α-cristobalite SiO<sub>2</sub>(101) slab bearing 4.9 single silanols (≡Si-OH) per square nanometer of surface, band of the O-H stretch of hydrogen-bonded OH bonded to Si (one mode per cell) at the reacting site after the step O-Hf(C5H5)(OH)2* + H2O → O-Hf(OH)3* + CpH (earlier: HfCp(NMe2)3 binds at O-H and loses NMe2 as HNMe2, then H2O replaces the grafted group's NMe2 with OH, releasing HNMe2 (twice)), 1.6 nm² cell by PBEsol (remark: not checked against measurements; the product may have lower forms; rough, from few k-points) → integrated IR absorption intensity per cell, summed over both in-plane polarisations 1800 km/mol
NH<sub>2</sub>/H-terminated Si(100)-(2×1) (one of each per dimer, all NH<sub>2</sub> on the same side of the dimer row), band of the Hf-N stretch of N bonded to two C and Hf (mixed with the rock of CH3 bonded to C; rock of CH3 bonded to N; the higher in wavenumber of 2 such; 2 modes per cell) at the reacting site after the step N-H* + Hf(NEtMe)4 → N-Hf(NEtMe)3* + HNEtMe, 1.2 nm² cell by PBEsol (remark: not checked against measurements; the product may have lower forms; rough, from few k-points) → integrated IR absorption intensity per cell, summed over both in-plane polarisations 97 km/mol
(0001)-oriented β-Si<sub>3</sub>N<sub>4</sub> with 6.0 OH and 6.0 NH surface species per nm², band of the bend of NH bonded to two Si (mixed with the antisymmetric Si-N stretch of NH bonded to two Si; one mode per cell) at the reacting site after the step O-H* + SiMe3(NMe2) → O-SiMe3* + HNMe2, 1.5 nm² cell by PBEsol (remark: not checked against measurements; the product may have lower forms; rough, from few k-points) → integrated IR absorption intensity per cell, summed over both in-plane polarisations 270 km/mol